NbWMo2S8 (P1), V(S)⁰ defect (site 3 of 8), 24 atoms/cell | r²SCAN+D3(BJ) | mean density of states in a window of roughly ±0.4 eV centred on EF 0.273 states/eV per atom
SnSi4Ge4C (Cm) | GFN1-xTB (tight binding) | mean density of states in a window of roughly ±0.4 eV centred on EF 0.091 states/eV per atom | enthalpy of mixing ΔH_mix from the Cm end members SnSi4Ge5 and SnSi4C5 56.64 meV/atom
HfTaNb2C4 (P4mm), V(Nb)⁰ defect (site 1 of 2), 32 atoms/cell | PBEsol | mean density of states in a window of roughly ±0.4 eV centred on EF 0.285 states/eV per atom
tungsten mononitride (WN) (P63mc), (10-10) slab, film thickness 10.0 Å | PBEsol | mean density of states in a window of roughly ±0.4 eV centred on EF 0.603 states/eV per atom
CoPdNi (P3m1), V(Ni)⁰ defect, 27 atoms/cell | PBEsol | mean density of states in a window of roughly ±0.4 eV centred on EF 1.208 states/eV per atom | spin polarisation in the vicinity of the Fermi level -66.51 % | total spin moment ms of the cell 24.67 μB | largest on-site spin moment 1.936 μB
Mg2Sn2As3 (R3m), neutral Sn vacancy (3-fold site), 28-atom cell | PW91 | mean density of states in a window of roughly ±0.4 eV centred on EF 0.343 states/eV per atom
Al13Os4 (C2/m), Sn(Al) defect (site 1 of 7), doped with 7.69% tin | PBE | mean density of states in a window of roughly ±0.4 eV centred on EF 0.198 states/eV per atom
HfTi5N6 (C2/m), V(Ti)⁰ defect (site 2 of 3), 24 atoms/cell | PBEsol | mean density of states in a window of roughly ±0.4 eV centred on EF 0.343 states/eV per atom
Si3CGe2 (Cm), As substituting for Ge (site 4 of 4), 25% As | r²SCAN | mean density of states in a window of roughly ±0.4 eV centred on EF 0.171 states/eV per atom
copper monoxide (CuO) (P42/mmc), V(Cu)⁰ defect, 32 atoms/cell | PBEsol | mean density of states in a window of roughly ±0.4 eV centred on EF 0.534 states/eV per atom
In6Al2N7As (Cm), Pb(In) defect (site 5 of 6), substituted fraction x = 1/12 | PBE | mean density of states in a window of roughly ±0.4 eV centred on EF 0.118 states/eV per atom
ordered Ge0.5Si1.5C3 (Cm) | GFN1-xTB (tight binding) | mean density of states in a window of roughly ±0.4 eV centred on EF 0.181 states/eV per atom
TlIn (R-3m), Ag(Tl) defect, substituted fraction x = 1/16 | PBE (remark: doubtful) | mean density of states in a window of roughly ±0.4 eV centred on EF 0.634 states/eV per atom
Ge3Bi2Te6 (Cm) | LDA | mean density of states in a window of roughly ±0.4 eV centred on EF 0.212 states/eV per atom
Co3NiSi8 (Pmmm), V(Co)⁰ defect (site 2 of 2), 24 atoms/cell | r²SCAN | mean density of states in a window of roughly ±0.4 eV centred on EF 0.224 states/eV per atom
Pt3Ag2 (C2/m), Cd substituting for Ag, 25% Cd | PBEsol | mean density of states in a window of roughly ±0.4 eV centred on EF 0.749 states/eV per atom